vacancy-compensated Sr-doped Hf0.5Zr0.5O2 (monoclinic, P21/c) with 3.12% Sr on cation sites and 1.56% vacancies on O sites, +2% biaxial strain relative to the polar phase's (111) plane, lowest-energy orientation for this phase, one Zr16Hf15SrO63 SQS cell / r2SCAN (remark: not checked against measurements) / mean static dielectric constant at fixed strain: 20.2 / clamped out-of-plane static dielectric constant, long axis tilted ~55° and 2-fold axis ~55° from the film normal, the normal lying within the obtuse angle: 21.3 / orientationally averaged ε∞: 4.79 / minimum principal static dielectric constant (clamped, constant strain): 16.9 / median principal value of the static relative permittivity tensor, constant strain: 21.6 / ε_max^S (static, largest principal value): 22.1
aqueous Nb–N bond cleavage by H2O in NbO(OH)2-NHNbO(OH)2 (oxidized Nb nitride surface cluster), hydrolysis in pure H₂O, 3 explicit waters in addition to the reactants / r2SCAN-D4/SMD//B3LYP-D4 (remark: this method missed its lab check; the change with temperature is unreliable; the metal has fewer neighbors than in many solids, so may react far more easily than its film; the metal may hold too few waters; ωB97M-V's barriers on metals are below measured ones; forms with a further bridge, which can be much lower, were left out) / log10 of the Eyring rate constant per bond (s⁻¹) in pure water at 80 °C: 9.2 / log10 of the Eyring rate constant per bond (s⁻¹) in pure water at 160 °C: 10.0
bilayer of H-WSTe (S-W-Te from the bottom) on MoSe2 in AbA BcB stacking, stacking sequence read from the bottom up, capital letters denote anions, lattice-matched by strain / r2SCAN+rVV10 (remark: not checked against measurements) / VBM at Γ relative to the vacuum level above: -3.853 eV / proportion of the valence-band-edge state localised in layer 1 from the bottom: 50 % / proportion of the valence-band-edge state localised in layer 2 from the bottom: 50 % / E_CBM(0.56 Γ→K) − E_vac (top side): -3.059 eV / share of the CBM partial charge density in layer 1 from the bottom: 6 % / share of the CBM partial charge density in layer 2 from the bottom: 94 %
a (101) superlattice of rutile TiO2 and HfO2, 2 and 1 cation planes in turn, stress-free, space group P21/c, the ideal rutile cell's axes / PBEsol on r2SCAN+rVV10 geometries (remark: this method missed its lab check; the rutile cell can't hold a distortion that may lower it) / ε∞,aa: 6.22 / ion-clamped dielectric constant along b: 6.35 / optical dielectric constant along the c axis: 7.20
Si4O5N2 on (001) silicon, O atom (bonded to 2 Si at 1.64 to 1.67 Å with an angle of 119°; 0.3 Å from the defect's centre; 1.3 Å into the amorphous Si4O5N2 from the interface) at an N vacancy (charge +1; 1.0 Å into the amorphous Si4O5N2 from the interface) in a stack / PBEsol ΔSCF on HSE06 geometries (remark: atoms' shifts narrowly missed their lab check; one small model of the interface; atoms move off their sites) / change in the same atom's O 1s binding energy on introducing the defect: 1.22 eV / O 1s core-level shift in the initial-state approximation, with respect to the same atom in the absence of the defect: 0.60 eV / core-hole screening contribution to the O 1s shift with respect to the same atom in the absence of the defect: 0.62 eV
cyclo[C(CHCH3)CHCHCHCHCH] adsorbed on Ru(0001) precovered with 2.0 CN per nm², lateral cell area: 1.02 nm² / rev-vdW-DF2 / adsorbate net charge from Bader charge analysis: -0.32 e / work-function difference between the surface with and without the adsorbate: -1.12 eV / harmonic ν_max of the adsorbate: 3075 cm⁻¹
HCOO* on Pt(111), lateral cell area: 1.29 nm² / rev-vdW-DF2 (remark: at best metastable in rev-vdW-DF2; a forced packing, past saturation) / Φ at 10.9 adsorbates per nm²: 7.78 eV / average QTAIM (Bader) charge per adsorbate at 10.9 nm⁻²: -0.34 e
SiO2 (amorphous, dried, strained and exposed Si, free OH: 1.4/nm²), O atom (in CH3O3S; bonded to S; one of 2 alike) of reacted MeSO3H (split into CH3O3S (on Si) and H (on O)), surface concentration Γ = 0.69 nm⁻² / r2SCAN ΔSCF on r2SCAN+rVV10 geometries (remark: its lab check passed, but had no case like this; one small patch, and a learned potential made the glass; the surface is metastable, as it has a lower form; other products may be lower) / O 1s BE (vs. E_vac of the adsorbate-free surface, one-point calibration to experiment): 538.31 eV / O 1s binding energy shift relative to the substrate peak: 0.14 eV / initial-state contribution to the O 1s core-level shift relative to the substrate peak: 0.08 eV / O 1s final-state shift vs. the substrate line: 0.06 eV
the gas-phase reaction Al(CH3CH(CH2)CH3)F2 → Al(CH3)F2 + CH3CHCH2 / rev-vdW-DF2//PBE0-D3(BJ) (remark: the same calculation in ωB97M-V missed its lab check) / molar reaction enthalpy at 298 K: 73.9 kJ/mol
otherwise H-covered 4H-SiC(000-1), reaction BH3(g) → BH2* + H* (dissociative adsorption) at two neighbouring top atoms (bare C and bare C), lateral cell area of 0.98 nm² / r2SCAN+rVV10 / B-C bond length of the newly formed bond in the product: 1.53 Å / H-C bond length of the newly formed bond in the product: 1.10 Å
underdense amorphous InGaZnO4 of density 4.75 g/cm³, O atom (neighbours Zn at 1.85 Å (which has 3 O), Zn at 1.91 Å (4 O), In at 2.17 Å (5 O); 2.7 Å from the defect) with the most spin in its sphere at interstitial H (charge 0; as H on metal; nearest metals Zn at 1.7 Å, Ga at 2.0 Å, Zn at 3.3 Å, Zn at 3.7 Å and In at 3.7 Å) / LAK on r2SCAN geometries (remark: a learned potential made the glass; the structure isn't a minimum in HSE06; this form is never the stable one in HSE06) / ¹⁷O isotropic hfcc: -46.0 MHz / principal ¹⁷O hyperfine coupling constant of smallest magnitude: -6.0 MHz / ¹⁷O HFC tensor principal value of intermediate magnitude: -6.0 MHz / oxygen-17 principal hyperfine parameter A of largest magnitude: -126 MHz
free pair of neutral manganese and barium atoms, lowest state found, positive when the dipole vector (− to +) points toward Ba / scalar-relativistic r2SCAN / dipole moment at a separation of 0.7 Å: 0.83 D / dipole moment at a separation of 0.8 Å: 1.97 D / dipole moment at a separation of 0.9 Å: 2.15 D / dipole moment at a separation of 1 Å: 1.64 D / dipole moment at a separation of 1.1 Å: 0.88 D / dipole moment at a separation of 1.2 Å: 0.18 D